{"formula": "B2 MgTl", "xc": "PBEsol with the coupling to phonons, with spin-orbit coupling", "Sommerfeld coefficient γ, with spin-orbit coupling [mJ/(mol K²)]": 3.08}